First-principles data

We ran rev-vdW-DF2 on the band of the rock of CH3 bonded to In (mixed with the motion of the slab's own bonds; 4 modes per cell) at the reacting site after the step O-H* + InMe3 → O-InMe2* + CH4 on α-cristobalite SiO2(101) with a single-silanol density of 4.9 nm⁻² (supercell cross-section 1.6 nm²) (remark: not checked against measurements; the product may have lower forms; less sure, as it couples to atoms that were held) and found that its absolute IR intensity A per cell (E-field perpendicular to the surface) is 62 km/mol.
We ran r2SCAN meta-GGA on C on Si's site next to interstitial Cr in diamond cubic Si (space group Fd-3m) (charge 0, Cs symmetry, local vibrational mode: the 2nd highest of 2 found about its light atoms) (remark: further local modes may be missing) and found that its mode frequency (harmonic) is 641 1/cm, its harmonic frequency calculated in the 64-atom host supercell with one k-point is 628 1/cm and its harmonic vibrational wavenumber after ¹²C → ¹³C isotopic substitution of the defect's C is 622 1/cm.
We ran PBEsol ΔSCF on r2SCAN geometries on substitutional Sn on the In site paired with the In vacancy in InGaZnO4 (space group P2/m) (Ga and Zn ordered in rows, charge -2, on the In site with 6 O at 2.15 to 2.21 Å and the In site with 6 O at 2.17 to 2.23 Å, atom: Sn with 6 O at 1.99 to 2.19 Å, part of the defect) (remark: such values missed their lab check, which had only other elements) and found that its Sn 3d core-level binding energy shift relative to substitutional Sn on the Ga site in charge state +1 is -1.40 eV.
We ran rev-vdW-DF2//r2SCAN+rVV10 on the reaction [C5H7O2]* + Ru(cymene)(chd) → [C5H7O2]Ru(cymene)* + chd (Ru(cymene)(chd) = (1,3-cyclohexadiene)(p-cymene)ruthenium) at a full inhibitor layer of acetylacetone (enol) (bound by Hacac → C5H7O2* + ½ H2; 2.5 per nm²), less one molecule per cell, on clean Ru(0001) surface (simulation cell cross-section 1.57 nm²) (remark: not checked against measurements; from a constrained structure, not a true saddle; the true top may be higher) and found that its ΔETS (vs. separated reactants) is 0.55 eV and its activation energy Ea referenced to the adsorbed state is 1.42 eV.
We ran HSE06 on r2SCAN+rVV10 geometries on a free-standing (001) slab of polar orthorhombic (Pca21) HfO2 with 8 cation layers (polar c axis, 26 Å² surface cell with 2 H2O adsorbed per face and 1 H⁺ moved from the P+ face to the P− face) (remark: not checked against measurements; sensitive to the arrangement of H; the k-mesh can miss a band edge) and found that its EA (bulk band edge, positive polar face) is 0.79 eV and its electron affinity (EA) based on the bulk conduction band edge, on the face with negative polarisation charge is -0.30 eV.
When SiGe (F-43m) with P on 1.56% of the Ge sites (3.7×10²⁰ cm⁻³) (ordered alloy, periodic array of neutral dopants, at the undoped r2SCAN lattice, no spin-orbit coupling) is calculated with r2SCAN meta-GGA (remark: the same calculation in HSE06 missed its lab check), the optical mass for the same number of electrons added to the frozen bands of the undoped host is 0.333 m_0 and the unscreened plasma energy of the undoped host in the rigid-band approximation at the same electron concentration is 1.23 eV.
We ran optB88-vdW//rev-vdW-DF2 on the reaction Mo(PhEt)2* + O* → Mo(PhEt)* + cyclo[C(CH2CH3)(O)CHCHCHCHCH]* on Mo(321) (PhEt: ethylbenzene) (remark: the same calculation in rev-vdW-DF2 missed its lab check; close to its periodic image, so may depend on the cell's size; the saddle is only one stage's, and another may be higher; DFT didn't follow the whole path) and found that its Ea relative to separately adsorbed reactants is 2.17 eV.
When a free-standing (100) slab of polar orthorhombic (Pca21) ZrO2 with 6 cation layers (polar axis c, 1×2 cell, bare, doped with 2 N for O and 1 O vacancy per 51 Å² cell, dopants in the middle layers) is calculated with r2SCAN on r2SCAN+rVV10 geometries (remark: not checked against measurements; the doped film is only metastable), the N dopant formation energy with NH3 as the source and H2O as the sink is 3.277 eV per N and the abs. change in face-to-face E_vac offset (doped vs. undoped) is 0.15 eV.
We ran HSE06 (partly with r2SCAN force constants) + T-matrix and Boltzmann transport on substitutional In on the Si site in beta-Si3N4 (q = -1, w/o free-carrier scattering, directional avg.) (remark: the same calculation in r2SCAN missed its lab check on dopants that give free carriers; the defect's scattering is probably a little low; may not be converged in the phonon mesh; rough, as it's largely extrapolated to long waves; this method makes the pure crystal's conductivity far too high) and found that its 300 K lattice thermal conductivity at a defect density of 1E21 cm-3 is 21.5 W/m-K.